First-principles data

## RuNbPb2O6 (P4/mmm, #123)
DFT-PBE results
density: 8.920 g/cm³
mean distance to the nearest neighbour: 2.143 Å
lattice constant a: 4.047 Å
lattice constant c: 8.006 Å
mean distance from the Ru site to its 6 nearest neighbours: 2.027 Å

## TlNiZrF7 (Cmcm)
DFT-r2SCAN results
largest spin moment on one atom: 1.790 μB

## CdHg3STe3 (Pmm2), +1.5% uniaxial strain along [100]
Stillinger-Weber (force field) results
energy relative to the unstrained cell: 1.044 meV/atom
uniaxial stress, positive in tension: 0.719 GPa

## ZnCdMgO3 (Cm, #8), uniaxial strain ε = +2% along [001]
DFT-PBEsol results
longest distance from O to its first shell of neighbours: 2.203 Å
mean transverse strain: -0.867 %

## TiSiC2 (R3m), -1% uniaxial strain along [0001]
DFT-PBE results
lattice constant a: 3.199 Å
lattice constant c: 15.95 Å
density: 3.523 g/cm³
mean distance to the nearest neighbour: 1.933 Å
shortest distance from Si to its first shell of neighbours: 1.899 Å
longest distance from Si to its first shell of neighbours: 1.934 Å

## CuNaSe (P4/nmm, #129), uniaxial strain ε = +2% along [110]
DFT-PBEsol results
energy relative to the unstrained cell: 0.860 meV/atom
uniaxial stress, positive in tension: 0.779 GPa

## GeF2 (Pnma, #62)
PBE0@PBE results
remark: doubtful: the step to a band edge, which was taken from another method's bands, may not hold here
theoretical band gap: 5.97 eV

## WO2Cl2 (Pmc21, #26)
DFT-PBEsol results
remark: doubtful
electron effective mass: 0.64 m_e

## Pt2Fe9Ge (Cmmm, #65), uniaxial strain ε = -1.5% along [100]
DFT-PBE results
longest distance from Pt to its first shell of neighbours: 2.654 Å
mean transverse strain: 0.571 %

## Fe2BiAlO6 (R3, #146), at a pressure of 3 GPa
DFT-PBEsol results
theoretical band gap: 0.45 eV

## SrCaNF (R3m, #160), biaxially strained by +1% in the (0001) plane
DFT-PBEsol results
lowest optical phonon at the zone centre (negative if imaginary): 119.3 cm⁻¹
mean electronic relative permittivity: 4.628
long-wavelength refractive index (mean over directions): 2.151

## MoReTe4 (P-6m2), at 3 GPa
DFT-PBEsol results
density of states within about 0.2 eV of the Fermi level: 0.576 states/eV per atom
largest spin moment on one atom: 0.000 μB